*CCHCH₂CCCH₂CH₂CHO → *CCHCH₂CCCH₂CH₂CO + *H over Ru(0001) by harmonic transition-state theory on optB88-vdW//rev-vdW-DF2 (remark: the same calculation in rev-vdW-DF2 missed its lab check on barriers) => log10 k_fwd (s⁻¹) at 200 °C 10.7, log10 k_fwd (s⁻¹) at 300 °C 11.3, log10 k_fwd (s⁻¹) at 400 °C 11.6, log10 of the reverse rate coefficient in s⁻¹ per surface site at 300 °C, for unit coverages of the reacting species 6.1
surface step CH₂NC* + O* → CHNC* + OH* on the (111) face of molybdenum by harmonic transition-state theory on r2SCAN+rVV10//rev-vdW-DF2 (remark: the same calculation in rev-vdW-DF2 missed its lab check on barriers) => log10 of the site-normalized forward rate constant in s⁻¹ at unit coverages, 200 °C 2.4, log10 of the site-normalized forward rate constant in s⁻¹ at unit coverages, 300 °C 4.2, log10 of the site-normalized forward rate constant in s⁻¹ at unit coverages, 400 °C 5.5, log10 of the reverse rate coefficient in s⁻¹ per surface site at 300 °C, for unit coverages of the reacting species 6.1